First-principles data

La3Pb5 (Cmcm) / DFT-r2SCAN / formation energy: -0.7 eV/atom
GaNbSi (C2/c) / DFT-r2SCAN / theoretical band gap: 0.0 eV
K<sub>2</sub>O<sub>2</sub>Zn (Ibam) / an optimally tuned hybrid (PBE-based, with a spin-orbit correction) / theoretical excess of the least direct gap over the band gap, by the optimally tuned hybrid: 0.00 eV
Ru<sub>9</sub>Ta<sub>5</sub>Ti<sub>4</sub> (P-3m1) / DFT-PBE / shear modulus: 43.4 GPa / Young's modulus: 123 GPa
Cd<sub>3</sub>MnTe<sub>4</sub> (Pmn2<sub>1</sub>) / DFT-HSE06 / theoretical least direct gap: 1.92 eV / density: 5.42 g/cm³
AgTa2F12 (P-1) / DFT-PBE / density: 4.32 g/cm³ / energy above competing phases: -10 meV/atom / cohesive energy: 5.01 eV/atom
Fe<sub>3</sub>Si<sub>4</sub>Zr<sub>2</sub> (Cmce), spin-paired calculation / DFT-r2SCAN / formation energy: -0.5 eV/atom
Cs<sub>3</sub>F<sub>6</sub>Rh (C2/m) / DFT-r2SCAN / volume: 21 Å³/atom
Cu<sub>3</sub>KO<sub>2</sub> (P-3m1) / DFT-r2SCAN / volume: 18 Å³/atom
Tl4TeO5 (P1) / r²SCAN+rVV10 / magnetic moment: 0.0 μB/atom
F<sub>2</sub>Li<sub>6</sub>MgMoO<sub>6</sub> (Immm) / DFT-r2SCAN / density: 3.54 g/cm³ / energy above competing phases: 26 meV/atom / cohesive energy: 4.79 eV/atom
Mo<sub>3</sub>Nb<sub>3</sub>Si<sub>2</sub> (R32) / DFT-r2SCAN / formation energy: -0.4 eV/atom
CsBeF3 (Pnma) / DFT-HSE06 / magnetic moment: 0.0 μB/atom
PbCu3V2O8Cl2 (Ibam) / DFT-r2SCAN / largest altermagnetic splitting: 0.16 eV / mean altermagnetic splitting: 0.023 eV / lead of the best altermagnetic order over the best other: -0.1 meV per magnetic atom
cubic Mn<sub>3</sub>Sb (Pm-3m) / DFT-PBE / formation energy: 0.1 eV/atom
cubic perovskite Cl<sub>3</sub>CsHg, start: HSE06 / G0W0@HSE06 / least direct gap by G0W0 from HSE06: 3.01 eV / excess of the least direct gap over the band gap by G0W0 from HSE06: 1.61 eV
CrO<sub>8</sub>V<sub>3</sub> (Cm) / r²SCAN+U / volume: 10 Å³/atom
HgSiSr (C2/m) / DFT-r2SCAN / formation energy: -0.5 eV/atom
AsBiO<sub>6</sub>Sr<sub>2</sub> (Cmc2<sub>1</sub>) / DFT-r2SCAN / formation energy: -2.3 eV/atom
Br<sub>5</sub>CsMo<sub>2</sub>O (P4/mmm) / r²SCAN+U+rVV10 / magnetic moment: 0.0 μB/atom
AlCu<sub>5</sub>S<sub>4</sub> (P-42m) / DFT-r2SCAN / magnetic moment: 0.0 μB/atom
GeLi<sub>2</sub>Mg (F-43m) / DFT-r2SCAN / density: 2.80 g/cm³ / cohesive energy: 2.56 eV/atom
AlLaSi<sub>2</sub> (P-3m1) / DFT-r2SCAN / bulk modulus: 79 GPa
Bi<sub>2</sub>Zn<sub>3</sub> (Ia-3), spin-paired calculation / DFT-r2SCAN / formation energy: 0.2 eV/atom
Sc2FeB2 (P4/nmm) / DFT-r2SCAN (remark: the magnetic order is undecided) / magnetic moment: 0.2 μB/atom
Be<sub>4</sub>Ga<sub>3</sub>Mn<sub>5</sub> (P4/mmm) / r²SCAN+rVV10 / formation energy: -0.1 eV/atom
NaInPo2 (I-42d) / r²SCAN+rVV10 / density: 5.77 g/cm³ / cohesive energy: 2.67 eV/atom
Li5Fe3F12 (P1) / r²SCAN+U / formation energy: -2.9 eV/atom
CeNi<sub>2</sub>P<sub>2</sub> (I4/mmm) / DFT-r2SCAN / formation energy: -1.1 eV/atom
ErISe (Pmmn) / DFT-PBE / volume: 40 Å³/atom
AgCrTe<sub>2</sub> (R3m) / r²SCAN+rVV10 / volume: 26 Å³/atom
RhSiY (P4/nmm) / DFT-r2SCAN / magnetic moment: 0.1 μB/atom